Ga3AlAs2Bi2 (space group P3m1) was studied in GGA-PBE, where its mean atomic volume equals 28.3 Å³/atom.

Within GGA-PBEsol, VHf (space group P-6m2) (20 GPa) is found to have a mean atomic volume of 15.6 Å³/atom.